Calculated properties

| Compound | Space group | Case | Method | Remark | Result |
|---|---|---|---|---|---|
| Hg-1212 (Ba2CaCu2HgO6) | - | (001) face, Hg termination above O, from the bulk band edges | r2SCAN | - | EA 4.48 eV |
| AuGaS2 | Cc, no. 9 | gallium on the sulfur site, Wyck. 4a, frac. coords. 0.17 0.38 0.18, most defect-favoring growth limit | r²SCAN with HSE06 band edges | further charges may be stable | charge-state +3 formation energy (EF at the VB maximum) 3.55 eV; charge-state +2 formation energy (EF at the VB maximum) 3.22 eV; charge-state +1 formation energy (EF at the VB maximum) 3.11 eV; charge-state 0 formation energy (EF at the VB maximum) 3.85 eV; charge-state -1 formation energy (EF at the VB maximum) 4.81 eV; charge-state -2 formation energy (EF at the VB maximum) 6.74 eV |
| Mg3WO6 | R-3 | (21-34) surface, ending in MgO over MgO2 and MgW2O5, from the bulk band edges | HSE06 | - | EA 2.99 eV |
| ScRu2Al(001) surface | P4/mmm, no. 123 | ScAl termination above 2 Ru | r2SCAN | - | WF 2.59 eV |
| polar orthorhombic ZrO2 | - | platinum substitutional on zirconium | r²SCAN with HSE06 band edges | - | ε(−/2−) − Ev 3.04 eV; Ec − ε(−/2−) 2.45 eV; ε(2−/4−) − Ev 3.91 eV; Ec − ε(2−/4−) 1.59 eV |
| Bi4Nb2O11(010) surface | P-1, no. 2 | BiO termination above O | r2SCAN | - | azimuthally averaged tensile surface stress 0.3 N/m |
| LiCl·H2O | Cmcm | interstitial Cl | HSE06 | - | ε(+/0) − Ev 2.22 eV; Ec − ε(+/0) 4.72 eV; ε(0/−) − Ev 2.89 eV; Ec − ε(0/−) 4.05 eV |
| baddeleyite-type HfO2 | - | hafnium vacancy neighboring a sulfur substitutional on oxygen | HSE06 | S_O–v_Hf(0) can rearrange into a lower defect; S_O–v_Hf can rearrange into a lower defect; the host may rearrange around v_Hf(0) | binding energy of the complex for neutral pair from neutral constituents (energy cost of separating the pair) 7.23 eV |
| Sr3P4 | Fdd2, no. 43 | phosphorus vacancy, 16b site (0.09, 0.17, 0.99) | HSE06 | further charges may be stable | ε(+/0) − Ev 1.44 eV; Ec − ε(+/0) 0.05 eV |
| Sc3P2(100) surface | Pnma, no. 62 | Sc termination above ScP | r2SCAN | - | outward displacement of the outermost Sc atoms relative to the slab centre -0.35 Å |
| BeZnGe2As4 | I-4, no. 82 | lithium substitutional on zinc | r²SCAN with HSE06 band edges | - | ε(0/−) − Ev 0.03 eV; Ec − ε(0/−) 1.28 eV |
| AuO | C2/c | (100) surface, ending in half a plane of Au over O | r2SCAN | - | azimuthally averaged tensile surface stress 1.4 N/m |